Compound	Case	Functional	Remark	IR intensity per cell with the field normal to the surface [km/mol]
SiO<sub>2</sub>(101) (α-cristobalite, 4.9 single silanols/nm²)	band of the bend of CH bonded to two C and Ru (mixed with the Si-O stretch of OH bonded to Ru and Si; the 5th highest in wavenumber of 5 such; 6 modes per cell) at the reacting site after the step O-H* + RuCp2 → O-Ru(C5H5)* + CpH, cell area 1.6 nm²	r2SCAN+rVV10	not checked against measurements; the product may have lower forms	29